* gaseous MoF4(SH), name: tetrafluoro(sulfanyl)molybdenum: ωB97M-V//ωB97X-D3(BJ) (remark: not checked against measurements) adiabatic IP 9.81 eV
* face-centered cubic elemental rhodium: r²SCAN with spin–orbit coupling (remark: not checked against measurements) ρ₀λ product (constant mean free path approximation) 3.31 ×10⁻¹⁶ Ω m²
* the reaction Ti(CH3CH(CH2)CH3)F3* → Ti(CH3C(CH2)CH3)F3* + H* on Al-terminated Al3Ti(110): harmonic transition-state theory on optB88-vdW//rev-vdW-DF2 (remark: the same calculation in rev-vdW-DF2 missed its lab check on barriers; the barrier may be too low, as DFT didn't follow the whole path) decadic logarithm of the forward rate coefficient in s⁻¹ at 200 °C 8.3, decadic logarithm of the forward rate coefficient in s⁻¹ at 300 °C 9.1, decadic logarithm of the forward rate coefficient in s⁻¹ at 400 °C 9.7, log₁₀(k_−1/s⁻¹), reverse step, per site with θ = 1 for each reacting adsorbate, T = 300 °C 12.8
* a 5-layer stack of WS2 in AbA BcB AbA BaB AcA stacking, sites lettered from the bottom, anions in capitals: r²SCAN+rVV10 (remark: not checked against measurements) CBM at 0.53 of Γ→K vs. vacuum (top surface) -4.115 eV, layer-resolved CBM weight (layer 1, numbered bottom to top) 6 %, layer-resolved CBM weight (layer 2, numbered bottom to top) 15 %, layer-resolved CBM weight (layer 3, numbered bottom to top) 38 %, layer-resolved CBM weight (layer 4, numbered bottom to top) 33 %, layer-resolved CBM weight (layer 5, numbered bottom to top) 8 %
* isolated Cu atom dissolved in a-SiOₓ of composition x = 1.5, in the 0 charge state, mean over the most stable site of each cell: PBEsol on r²SCAN geometries (remark: not checked against measurements; the glass is a bond-switching model; the glass settled further in some cells) solution energy relative to bulk Cu 2.46 eV, solution energy relative to a free copper atom -1.61 eV
* polar Pca2₁ HfO2 with cation-site fractions of 6.25% La and 6.25% Nb, zero stress, single Hf28La2Nb2O64 SQS cell, homogeneous polarization switching with polar and spacer layers interchanged: r²SCAN (remark: not checked against measurements) ΔE between final and initial polarization states, E_final − E_initial, with dopants kept on their original sites -2.7 meV per formula unit, ½ΔP on switching, c-axis component 50.1 μC/cm2
* Ga–O bond cleavage in GaF2(H2O)-OGa(OH)2(H2O) (a cluster model of Ga2O3) by H3PO4 in aqueous solution, explicit solvation by 3 further H2O, 1 mol dm⁻³ etchant, mechanism in which the metal first coordinates the new ligand: ωB97M-V/C-PCM//B3LYP-D4 (remark: this method missed its lab check; includes the metal's uptake of water; the metal may hold too few waters; forms with a further bridge, which can be much lower, were left out) Gibbs energy ΔG of the post-reactive complex relative to the reactants at infinite separation (25 °C) -15.0 kJ/mol
* bare Mo(110), full inhibitor layer of pyridine (bound by pyridine → C5H4N* + ½ H2), 1.54 nm² cell, 4.6 molecules per nm²: r²SCAN+rVV10 surface work function 2.59 eV
* adlayer of atomic N on Mo/N-terminated β-Mo2N(001), cell cross-section 1.08 nm^2: optB88-vdW//rev-vdW-DF2 (remark: not checked against measurements) average formation energy per adsorbate at a coverage of 0.9 nm⁻², relative to gas-phase N2 -1.27 eV, average formation energy per adsorbate at a coverage of 5.6 nm⁻², relative to gas-phase N2 -1.40 eV, average formation energy per adsorbate at a coverage of 11.1 nm⁻², relative to gas-phase N2 -0.95 eV, average formation energy per adsorbate at a coverage of 12.0 nm⁻², relative to gas-phase N2 -0.83 eV, average formation energy per adsorbate at a coverage of 13.0 nm⁻², relative to gas-phase N2 -0.72 eV, average formation energy per adsorbate at a coverage of 14.8 nm⁻², relative to gas-phase N2 -0.53 eV
* amorphous SiO2 with 4.1 OH per nm², reaction [CH3O3S]* + Ru(tmm)(CO)3 → [CH3O3S]Ru(tmm)(CO)2* + CO (Ru(tmm)(CO)3 = tricarbonyl(trimethylenemethane)ruthenium) at a full inhibitor layer of methanesulfonic acid (bound by MeSO3H + OH* → CH3SO3* + H2O; 3.4 per nm²), less one molecule per cell,, 1.45 nm² cell, gas at 10 Pa: transition-state theory on optB88-vdW//r²SCAN+rVV10 (remark: not checked against measurements; an unconfirmed saddle; one patch of a glass that a learned potential made; the slab has a lower form; with estimated vibrations) log10 k_fwd (k_fwd in s⁻¹, adsorbed reactant) at 250 °C -6.8
* wurtzite Al0.83Sc0.17N doped with 16.7% Lu on the cation sites, zero pressure, single Al32Sc8Lu8N48 SQS realization, uniform (no nucleation or domain walls) switching through the layered hexagonal structure: GGA-PBEsol (remark: the same calculation in r2SCAN+rVV10 missed its lab check; real films switch at far lower fields) ideal coercive field from the steepest point of the switching energy profile, forward 12.6 MV/cm, intrinsic switching field from the maximum slope of the energy path, backward 14.0 MV/cm
* amorphous 1:1:2 indium-gallium-zinc oxide, In atom (bonded to 5 O and 1 H; to 6 O without the defect; 2.28 Å from the defect) at an O vacancy holding one H (charge +1; as H on metal; the missing O was bonded to 1 In, 1 Ga and 2 Zn; nearest metals Zn at 1.9 Å, Zn at 1.9 Å, In at 2.3 Å, Ga at 2.9 Å and Ga at 3.6 Å): HSE06 on r²SCAN geometries (remark: such values missed their lab check, which had only other elements; a learned potential made the glass) ¹¹⁵In nuclear quadrupole coupling constant (C_Q) -410 MHz
* one Sb atom on free-standing monolayer 1H-WSe2 with O in place of one Se of the upper face, where it lands from above: r²SCAN+rVV10 (remark: this method missed its lab check) z − z_mid, with z_mid the mid-plane of the sheet 4.16 Å
* an O vacancy near the interface of amorphous HfO2 on amorphous In2O3, 1.0 Å into the amorphous HfO2 from interface 1, total charge +1, reaction: H in the O vacancy → the vacancy + H on a nearby anion: r²SCAN + harmonic transition-state theory (remark: one path at one site in one model; only H's modes are counted; no tunnelling; not checked against measurements) forward H/D kinetic isotope effect at 125 °C 1.6, forward H/D kinetic isotope effect at 400 °C 1.5, kr,H/kr,D at 125 °C 5.1, kr,H/kr,D at 400 °C 2.6
* isolated neutral Hf–Pt atom pair, lowest state found, V(r)/(Z_1Z_2e²/4πε_0r): scalar-relativistic r²SCAN (remark: not checked against measurements) screening function at an interatomic distance of 0.45 Å 0.0413, screening function at an interatomic distance of 0.5 Å 0.0323, screening function at an interatomic distance of 0.6 Å 0.0196, screening function at an interatomic distance of 0.7 Å 0.0124, screening function at an interatomic distance of 0.8 Å 0.00803, screening function at an interatomic distance of 0.9 Å 0.00526
* W (110), bare, inhibitor layer of HCOOH (bound by HCOOH → CHO2* + ½ H2), simulation cell cross-section 1.48 nm²: rev-vdW-DF2//r²SCAN+rVV10 (remark: r2SCAN+rVV10 missed its lab check on layers' densities and losses) reaction energy per added molecule from 4.7 to 6.1 per nm² -2.31 eV, reaction energy per added molecule from 6.1 to 6.7 per nm² -1.90 eV